Simulation summary

(110) orthorhombic ordered AlP0.5As0.5 surface [Pmn21, no. 31], 3.4 Å film / DFT (PBEsol) / calculated smallest direct gap: 2.609 eV
trigonal InAl2P2As [P3m1, no. 156], Pb atom occupying an In lattice site, 1 in 4 / DFT (PBEsol) / cell parameter a: 4.021 angstrom / unit-cell edge length c: 9.952 angstrom / mean dopant–neighbour distance over the 4 closest atoms: 2.668 angstrom / per-atom volume change ΔV/V_0: 1.655 %